Simulation summary

a single Al adatom at an A step (with a square microfacet), with Ag in every second site of its edge, of Al(111) by transition-state theory on PBEsol with r2SCAN+rVV10's prefactor (remark: the same calculation in r2SCAN+rVV10 missed its lab check on barriers; the adatom is metastable, as it's lower once it enters or rearranges the surface; the added element's arrangement is assumed) → rate per path of descending the step by a hop (25 °C) 6.1e+07 s⁻¹, rate per path of descending the step by a hop (100 °C) 5e+08 s⁻¹, rate per path of descending the step by a hop (250 °C) 5.6e+09 s⁻¹, rate per path of descending the step by a hop (400 °C) 2.1e+10 s⁻¹
4H-silicon carbide (P63mc), defect pair of a native carbon interstitial and magnesium substituting for silicon, at the k site of the Si sublattice, magnetization 1 μB (charge state +1) and 0 μB (charge state 0), metastable geometry in charge state 0 by DD-r2SCAN (remark: it has rearranged away from the named sites; such values missed their lab check) → vertical emission energy if radiative (electron capture at charge +1) 1.48 eV, vertical photoionization energy (electron release from charge 0) 3.00 eV, vertical emission energy if radiative (hole capture at charge 0) 0.51 eV, vertical photoionization energy (hole release from charge +1) 2.03 eV
amorphous InGaZnO4 (cooled at 3 K/ps), O atom (bonded to 2 In and 2 Ga; to 2 In and 1 Ga without the defect; 3.41 Å from the defect) at an O vacancy with one H 4.4 Å away (charge +1; as H on metal; the missing O was bonded to 2 Ga and 1 Zn; the metals nearest to the vacant site are Ga at 1.8 Å, Ga at 2.0 Å, Zn at 2.7 Å, Zn at 2.9 Å and Zn at 3.2 Å) by r2SCAN (remark: not checked against measurements; a learned potential made the glass; without the cell's charged background, about 0.2 eV higher per unit of positive charge; with the core hole its sign may differ) → initial-state O 1s binding-energy shift (relative to its element's mean in the defect-free film) 0.48 eV, initial-state O 1s binding-energy shift (relative to the same atom without the defect) 0.42 eV
uncovered (0001) face of ruthenium, band of the skeletal bend at CH bonded to two C and two Ru (mixed with the skeletal bend at CH bonded to two C and Ru; Ru-C stretch of CH bonded to two C and Ru; one mode per cell) at the reacting site before the step C5H5* → C5H4* + H* (earlier: Cp is adsorbed alone), slab model with a cell area of 1.0 nm² by PBEsol (remark: not checked against measurements) → infrared intensity (per cell, field normal to the surface) 0.2 km/mol